Computed values

Gd2 Ir3 Si5 (Ibam, #72) by PBE+U → net magnetic moment μ 0.00 μ_B/atom
Cl1 N1 Rb4 (C2/m, #12), -2.4% biaxial strain in the (001) plane by DFT-PBEsol → largest N–ligand distance in the first coordination shell 2.876 Å, (001) out-of-plane strain 0.999 %
Al4HfZrC5 (R3m), -3% biaxial strain in the (0001) plane by DFT-PBEsol → near-Fermi-level density of states (DOS, window half-width ≈ 0.4 eV) 0.168 states/eV per atom, energy relative to the unstrained structure 34.20 meV/atom, mean in-plane stress (negative in compression) -16.22 GPa
CdZnO2 (P3m1), -1.5% biaxial strain in the (0001) plane by DFT-r2SCAN → lattice parameter a 3.344 Å, unit cell dimension c 22.87 Å, density 6.292 g/cm3, ⟨dNN⟩ 2.038 Å, shortest O–X distance (X in the first shell) 1.936 Å, largest O–ligand distance in the first coordination shell 2.202 Å